First-principles data

rev-vdW-DF2 predicts that the CH3CH2I* → CH2CH2I* + H* step on the (0001) facet of Ru precovered with 1.3 DMBD per nm² (1.59 nm² cell, dmbd: 2,3-dimethylbutadiene) (remark: this method missed its lab check on clean surfaces' barriers; any barrier to entering the layer is left out; a reactant or product has no intact minimum; further bonds break past the saddle) has an apparent activation barrier, referenced to the gas-phase reactant of -1.15 eV.
rev-vdW-DF2 predicts that the reaction MoH2(EtCp)2* → MoH2(cyclo[C(CH2CH2)CHCHCHCH])(EtCp)* + H* on Mo(110) precovered with 9.1 H per nm² (1.75 nm² cell) (remark: this method missed its lab check on clean surfaces' barriers) has an apparent activation barrier, referenced to the gas-phase reactant of -3.46 eV and a change in transition-state energy from the clean surface, with both energies relative to the gas of 0.61 eV.
RPBE//rev-vdW-DF2 predicts that the reaction N2H4* → NH2NH* + H* on Rh(111) precovered with 1.9 (Cp) per nm² (1.57 nm² cell) (remark: any barrier to entering the layer is left out) has an apparent activation barrier, referenced to the gas-phase reactant of 0.66 eV.
optB88-vdW//rev-vdW-DF2 predicts that the surface reaction HCOOH(ads) → HCOO(ads) + H(ads) on Cp-covered Ir(111) (1.9 Cp nm⁻²) (1.61 nm² cell) (remark: the same calculation in rev-vdW-DF2 missed its lab check on clean surfaces' barriers; the layer has a lower arrangement that the search missed; any barrier to entering the layer is left out) has an apparent activation barrier, referenced to the gas-phase reactant of -0.49 eV.